{"compound": "hydroxylated monoclinic HfO2(-111), with 2.3 terminal OH and 2.3 bridging OH per nm²", "system": "surface O atom (bonded to Hf, and to Hf of the adsorbate; accepting an H bond from O; level with the adsorbate-free surface's top heavy atom) beside the adsorbed product of the step O-Hf(NEtMe)3* → O-HfH(NEtMe)2* + MeN=CHMe (earlier: Hf(NEtMe)4 binds at O-H and loses NEtMe as HNEtMe), coverage 0.76 per nm²", "method": "r²SCAN on r²SCAN+rVV10 geometries", "remark": "the product may have lower forms", "Bader charge of O (ground state) [e]": -1.23, "Bader charge of O (with the core hole, counting its charge) [e]": -0.74}
{"compound": "α-cristobalite SiO2(101) with 4.9 single silanols per nm²", "system": "surface O atom (bonded to Si, and to C of the adsorbate; 0.3 Å below the adsorbate-free surface's top heavy atom) beside reacted CH2 (turned into CH3 (with H from the slab, on O)), coverage 0.61 per nm²", "method": "r²SCAN on r²SCAN+rVV10 geometries", "remark": "other products may be lower", "Bader charge of O (ground state) [e]": -1.40, "Bader charge of O (with the core hole, counting its charge) [e]": -0.78}
{"compound": "hydroxylated alpha-phase Al2O3 (0001) with 15.3 × 10¹⁴ bridging OH groups per cm²", "system": "surface O atom (bonded to H and 2 Al, and to Ga of the adsorbate; donating 2 H bonds to O; level with the adsorbate-free surface's top heavy atom) beside intact adsorbed GaCl, at a coverage of 0.73/nm²", "method": "r²SCAN on r²SCAN+rVV10 geometries", "remark": "partly dissociated, with a bond stretched by over 18%", "Bader charge of O (ground state) [e]": -1.48, "Bader charge of O (with the core hole, counting its charge) [e]": -0.93}
{"compound": "indium gallium zinc oxide (InGaZnO4)", "space_group": "P2/m", "system": "nearest-neighbor W_In–Zn_Ga pair, Ga and Zn ordered in rows, charge +2, on the In site with 6 O at 2.15 to 2.21 Å, atom: O with 1 W at 1.84 Å, 1 Zn at 2.16 Å and 1 In at 2.30 Å, 1.8 Å from the defect", "method": "r2SCAN", "Bader charge of O (ground state) [e]": -1.14, "change in the Bader charge of O (from the perfect crystal) [e]": 0.16}